DFT results

According to r²SCAN+rVV10, the etch step (*Si)2(*SiF)CF + F2(g) → (*Si)(*SiF)CF2 + *SiF (F2 breaking the C-Si back bond; C in place of the reacting Si atom) on Si(100)-(2×1), with one F on each dimer atom (1.18 nm² cell) has a change in outward dipole moment per cell after the reaction step and removal of any gaseous product, relative to the surface before the step of -0.05 e Å.
At the r²SCAN+rVV10 level, the etch step (*O)2SiF2 + CH2F2(g) → (*O)SiF3 + *OCH2F (CH2F2 breaking the Si-O back bond; once the site has reacted with 1 HF) on OH-functionalized amorphous SiO<sub>2</sub> at 4.1 OH/nm² (reacting Si: initial d(Si-F) = 1.57, 1.58 Å, d(Si-O) = 1.60, 1.61 Å, 1.61 Å bond broken, 1.45 nm² supercell) (remark: one patch of a glass that a learned potential made; one site of one small amorphous model; the surface is metastable, as it has a lower form) shows an outward dipole moment of the cell with the products adsorbed, relative to the unreacted surface of -0.04 e Å.
According to r²SCAN+rVV10, the etch step (*N)2SiF2 + CH3F(g) → (*N)SiF3 + *N(CH3) (CH3F breaking the Si-N back bond; once the site has reacted with 1 HF) on amorphous Si<sub>3</sub>N<sub>4</sub> surface with 4.3 F/nm² and 4.3 NH/nm² (reacting Si: initial d(Si-F) = 1.58, 1.58 Å, d(Si-N) = 1.72, 1.74 Å, 1.72 Å bond broken, 1.16 nm² supercell) (remark: its edge-sharing tetrahedra may be unusually reactive; one patch of a glass that a learned potential made; one site of one small amorphous model; the surface is metastable, as it has a lower form) has an outward dipole moment of the cell with the products adsorbed, relative to the unreacted surface of 0.15 e Å.
At the r²SCAN+rVV10 level, the etch step (*Si)GeCl3 → *SiCl + GeCl2(g) (GeCl2 leaving; once the site has reacted with 2 HCl) on Cl/Si<sub>0.5</sub>Ge<sub>0.5</sub>(100)-(2×1) at a coverage of one Cl on each dimer atom (initial-state bond distances at the Ge site: 2.15, 2.16 and 2.16 Å to Cl, 2.45 Å to Si, with two of these bonds (2.16, 2.45 Å) breaking, surface cell of 1.22 nm²) (remark: includes the strain of a crowded layer; one random arrangement of the alloy) shows a Δμ<sub>z</sub> per cell (TS − initial surface, z pointing out of the surface) of 0.01 e Å, a Hirshfeld charge of the reacting Si in the TS of 0.07 e, a Hirshfeld charge of the reacting Ge in the TS of 0.28 e and a Hirshfeld charge of the reacting Cl in the TS of -0.07 e.